Calculated properties

LAK run on Hf6ZrMoN4 in Imm2 (remark: doubtful: it includes the strain energy of another functional's geometry) finished: energy of mixing ΔE_mix (reference states: Hf3ZrN2 and Hf3MoN2, both in space group Amm2) = 8.040 meV atom⁻¹